Calculated properties

formula & case & theory & remark & result \\
\hline
MoOCl4 on fluorinated monoclinic HfO2(-111) with 18.3 F/nm² & coverage 0.76 per nm², intact & ωB97M-V//r2SCAN+rVV10 & not checked against measurements; the surface is metastable, as it has a lower form & E_ads (negative for stable adsorption) -0.84 eV \\
amorphous SiO2 with 4.1 OH per nm² & reaction [C2H2N3]* + HfCl4 → Cl* + [C2H2N3]HfCl3 at a full inhibitor layer of 1,2,4-triazole (bound by triazole + OH* → C2H2N3* + H2O; 3.4 per nm²), 1.45 nm² cell, gas at 10 Pa & transition-state theory on rev-vdW-DF2//r2SCAN+rVV10 & not checked against measurements; an unconfirmed saddle; one patch of a glass that a learned potential made; the slab has a lower form; with estimated vibrations & Arrhenius parameter Ea for the rate constant from the adsorbed state at 250 °C 1.81 eV; log10 of the first-order rate constant for reaction of the adsorbed species, in s⁻¹, at 250 °C -4.3; base-10 logarithm of the reverse rate coefficient in s⁻¹ at 250 °C 3.3; log10 of the reactive sticking coefficient at 250 °C -9.3 \\
the reaction PhEt* → cyclo[C(CHCH3)CHCHCHCHCH]* + H* on Mo(111) & PhEt: ethylbenzene & r2SCAN+rVV10//rev-vdW-DF2 & the same calculation in rev-vdW-DF2 missed its lab check & ETS − EIS, with the adsorbed reactant as initial state 0.27 eV; ETS − E(gas-phase reactant) -2.14 eV \\
C2H4* → CH2CH* + H* on Rh(111) precovered with 6.0 CH3C/nm² & 1.01 nm² cell & optB88-vdW//rev-vdW-DF2 & not checked against measurements & ΔEr (each adsorbed species calculated separately) 0.02 eV \\
SiO2 with an underlying Si3N4 layer & Si atom (bonded to 4 N at 1.67 to 1.82 Å; 3.1 Å from the defect's centre; 6.9 Å into the amorphous Si3N4 from the interface) at an N vacancy (charge +1; 4.6 Å into the amorphous Si3N4 from the interface) in a stack & r2SCAN ΔSCF on HSE06 geometries & atoms' shifts narrowly missed their lab check; one small model of the interface; the frozen core made Si's shifts 12% too large in test molecules; not converged with the cell's size & EB − ⟨EB⟩ for Si 2p (average taken inside the amorphous Si3N4 without the defect) 0.58 eV \\
reaction Ru(CH2CHCHCH)(PhEt)* → Ru(PhEt)* + CH2CHCHCH* on Ru(10-15) & PhEt: ethylbenzene & harmonic transition-state theory on rev-vdW-DF2 & this method missed its lab check on barriers & log10(kf/s⁻¹) at 200 °C 8.8; log10(kf/s⁻¹) at 300 °C 9.6; log10(kf/s⁻¹) at 400 °C 10.1; log10 of the reverse rate coefficient in s⁻¹ per surface site at 300 °C, for unit coverages of the reacting species 8.1 \\
a-InGaZnO4 obtained at a quenching rate of 270 K ps⁻¹ & O atom (bonded to 3 In and 1 Zn; 2.50 Å from the defect) at an O vacancy (charge +2; the missing O was bonded to 2 In and 1 Ga; nearest metals In at 2.6 Å, In at 2.6 Å, Zn at 2.8 Å, In at 2.9 Å and Ga at 3.1 Å) & r2SCAN meta-GGA & such values missed their lab check; a learned potential made the glass; the sign means little, as η is near 1 & C_Q (e²qQ/h) of ¹⁷O 2.23 MHz; electric field gradient asymmetry parameter 0.96 \\
the gas-phase reaction CoCl2(tmeda) → CoCl(tmeda) + Cl & tmeda: tetramethylethylenediamine & ωB97M-V//PBE0-D3(BJ) & - & bond dissociation enthalpy at 298 K 418.0 kJ mol⁻¹; ΔG_rxn at 298 K and 1 bar 376 kJ mol⁻¹; ΔG_rxn at 500 K and 1 bar 348 kJ mol⁻¹; ΔG_rxn at 700 K and 1 bar 319 kJ mol⁻¹ \\
hydroxylated monoclinic ZrO2(-111), with 4.5 bridging OH per nm², carrying the product of O-H* + Ru(EtCp)2 → O-Ru(EtCp)* + EtCpH & reaction Ru(EtCp)* + H2 → RuH(EtCp)* + H* (with that H on an atom that held the fragment), 1.33 nm² cell & r2SCAN+rVV10 & the precursor's own reaction is doubtful & r(H–O) for the bond formed, product structure 0.97 angstrom; r(Ru–H) for the bond formed, product structure 1.64 angstrom \\
the gas-phase reaction TeH(NHtBu) → TeH + NHtBu & - & a collision-limit estimate on r2SCAN-D4//PBE0-D3(BJ) & not checked against measurements; spin-orbit coupling is treated only roughly & upper-limit estimate of log10(k∞ / s⁻¹) at T = 200 °C -1.2; upper-limit estimate of log10(k∞ / s⁻¹) at T = 300 °C 2.2; upper-limit estimate of log10(k∞ / s⁻¹) at T = 400 °C 4.5 \\
amorphous In-Ga-Zn oxide (In:Ga:Zn = 3:1:1) & O atom (neighbours In at 2.10 Å (which has 4 O), In at 2.24 Å (6 O), In at 2.42 Å (6 O), In at 2.50 Å (6 O); 3.35 Å from the defect) at an O vacancy (charge +1; the missing O was bonded to 4 In; nearest metals In at 2.1 Å, In at 2.2 Å, In at 2.6 Å, In at 2.6 Å and In at 3.7 Å) & HSE06 on r2SCAN geometries & a learned potential made the glass; it may ionize in a larger cell; this form is never the stable one in HSE06 & l = 0 component of the spin population in the atom's PAW augmentation sphere 0.005 electrons; on-site p spin magnetisation within the PAW radius 0.050 electrons \\
amorphous In-Ga-Zn oxide (In:Ga:Zn = 1:1:4) & In atom (bonded to 5 O; 2.58 Å from the defect) at interstitial H (charge -1; as a hydroxyl; nearest metals Ga at 2.5 Å, In at 2.5 Å, In at 2.6 Å, In at 2.7 Å and Zn at 2.8 Å) & r2SCAN meta-GGA & such values missed their lab check, which had only other elements; a learned potential made the glass; it may ionize in a larger cell; metals trap two of the electrons, and in HSE06 such forms are almost never as stable as charge +1; includes a lasting rearrangement of the glass & C_Q(¹¹⁵In) 159 MHz; electric field gradient asymmetry parameter 0.55 \\
aqueous half-reaction [SnCl2(OH)2(H2O)2] + 2 H⁺ + 2 e⁻ ⇌ [SnCl2(H2O)2] + 2 H2O & - & PBE0-D3(BJ)/SMD//B3LYP-D4 with no outer waters & the same calculation in ωB97M-V/SMD missed its lab check; the method's mean absolute error on like measurements is 0.38 V & standard potential E° vs. SHE 0.52 V \\
freestanding (010)-oriented antipolar Pbca Hf0.5Zr0.5O2 thin film with a thickness of 5 cation layers & indexed on a 10.0 × 5.2 × 5.1 Å cell, Hf and Zr in alternate planes, bare & r2SCAN+rVV10 & not checked against measurements & cation layer 1 effective coordination number (layers numbered from the higher-vacuum-level side) 5.1; cation layer 2 effective coordination number (layers numbered from the higher-vacuum-level side) 6.7; cation layer 3 effective coordination number (layers numbered from the higher-vacuum-level side) 6.8; cation layer 4 effective coordination number (layers numbered from the higher-vacuum-level side) 6.8; cation layer 5 effective coordination number (layers numbered from the higher-vacuum-level side) 5.1 \\
Ga-doped polar orthorhombic Hf0.5Zr0.5O2 (Pca2₁) with Ga on 6.25% of cation sites and charge-compensating vacancies on 1.56% of O sites & stress-free, one quasi-random Hf15Zr15Ga2O63 cell, single domain, axis 1 the long one and 3 along the polarization as counted from fluorite & GGA-PBEsol & not checked against measurements & 33 component of the piezoelectric strain tensor d -1.4 pm/V; 31 component of the piezoelectric strain tensor d -2.8 pm/V; 32 component of the piezoelectric strain tensor d -2.8 pm/V; 15 component of the piezoelectric strain tensor d -3.7 pm/V; 24 component of the piezoelectric strain tensor d 13.5 pm/V; effective piezoelectric coefficient d33,f of a clamped film along c -3.17 pm/V \\
aqueous [Hf(C2H5NO2)(OH)2(H2O)3]²⁺ & distorted pentagonal bipyramidal, singlet, ligand bound by 2 carboxyl O, protonated at amine N; ligand, in any protonation state: glycinate & ωB97M-V/SMD//B3LYP-D4 with no outer waters & - & HOMO energy -11.155 eV; lowest virtual orbital energy εL (possibly a diffuse state) 0.456 eV; solvation energy ΔE_solv in implicit solvent -893.6 kJ mol⁻¹; magnitude of the dipole moment with the center of mass as origin 21.15 D \\